DFT results

At the MACE-MPA-0+D3(BJ) (machine-learned potential) level, a sheet of HfNCl (R-3m) (1 layer) shows an energy of cleavage of 0.4 J m-2.
In the lab, HfN (Fm-3m) shows a formation enthalpy of -369.3 kJ/mol (298 K). At the PET-OMat-S (machine-learned potential) level, rock-salt HfN (Fm-3m) shows a ΔHf of -1.8 eV/atom.
Experimentally, the (110) surface of Fe (Im-3m) has a work function of 5.05 eV (bcc, single crystal, (110) face). According to DFT-PBE, the bcc iron (110) surface (thickness t = 5.9 Å) has an electron work function of 4.6 eV.
According to DFT (LDA), the Cs3BrI2 (110) surface (P4/mmm, no. 123) (thickness t = 6.3 Å) (remark: doubtful: it includes the strain energy of another functional's geometry) has a surface formation energy of 0.2 J m-2.
According to HSEsol, the (11-20) surface of SnSi3 (P3m1) (4.0 Å film, hydrogen-capped) has an E_vac − E_CBM of 2.5 eV.
According to DFT-PBE, the InAl2P3 (11-20) surface (P3m1, no. 156) (thickness t = 6.0 Å) has an E_vac − E_CBM of 4.9 eV.
At the optB88-vdW level, Ti7Nb3Si6 (P-62m, no. 189) shows a density of electronic states g(E) within roughly 0.4 eV on either side of the Fermi level of 0.859 states/eV per atom.
At the DFT-PBEsol level, the MgScGaO4 (11-20) surface (R3m, no. 160) (thickness t = 6.6 Å) shows a theoretical Eg^dir of 3.238 eV.